| Compound | Symmetry | Method | Relative energy vs. the P4mm polymorph [meV per atom] |
|---|---|---|---|
| SrTiO3 | Amm2 | SevenNet-l3i5+D3(BJ) (machine-learned potential) | -0.01 |